Computed values

[r2SCAN+SOC] Al8Ir3Pt2Rh3 (space group Fmm2), Fmm2 ordering, 71% unlike pairs (remark: doubtful: it includes the strain energy of another functional's geometry): energy per atom referenced to the Fmm2-ordered phase with 57% unlike pairs = -5.396 meV per atom